Simulation summary

Ga₄AlBAs₆ [P3m1], +2% biaxial strain in the (11-20) plane
functional: HSE
calculated minimum vertical band gap: 0.572 eV
total energy per atom referenced to zero strain: 8.978 meV per atom
mean biaxial stress (tension positive): 3.319 GPa